Simulation summary

Compound  System  Method  Remark  Electric quadrupole coupling constant C_Q of the O-17 nucleus [MHz]
amorphous InGaZnO4 (cooled at 270 K/ps)  O atom (bonded to 3 In and 1 Zn; 3.18 Å from the defect) at an O vacancy holding one H (charge +1; as H on metal; the missing O was bonded to 1 In, 1 Ga and 2 Zn; nearest metals Ga at 1.9 Å, Zn at 2.0 Å, In at 2.1 Å, Zn at 2.6 Å and Ga at 3.5 Å)  LAK on r²SCAN geometries  such values missed their lab check; a learned potential made the glass  2.30